crystal & symmetry & system & theory & remark & ³¹P A-tensor principal component of least magnitude [MHz] & middle principal phosphorus-31 HFC value by magnitude [MHz] & ³¹P A-tensor principal component of greatest magnitude [MHz] \\
\hline
zinc-blende GaP & F-43m & Sn on P's site, charge +1, spin 1, about C3v symmetry, nucleus: P with 4 Ga at 2.35 to 2.36 Å, 7.72 Å from the atom with the most spin, mean of 6 alike & HSE06 & the ground state is unsure; the isotropic part lacks core polarization & 1.87 & 2.14 & 15.6 \\